Simulation summary

We ran HSE06 on CaPt2SnO6 (P2/m) (temperature: 300) and found that its lattice thermal cond. κ_latt ∥ c (T = 300 K, HSE06, Boltzmann eq.) is 27.92 W/(m K).